| formula | symmetry | case | method | ¹¹B Fermi contact term A<sub>iso</sub> [MHz] | dipolar hyperfine coupling T of ¹¹B (A∥ = a<sub>iso</sub> + 2T) [MHz] | ¹¹B quadrupolar coupling constant C<sub>Q</sub> [MHz] | spin density integrated over the atom's Voronoi cell [electrons] |
|---|---|---|---|---|---|---|---|
| BN | F-43m | Si on B's site next to a vacancy of N, charge -1, spin 1/2, about C1 symmetry, nucleus: B with 4 N at 1.55 to 1.57 Å, 2.48 Å from the atom with the most spin | DD-PBE0 on HSE06 geometries | 13.2 | 1.90 | -0.13 | 0.015 |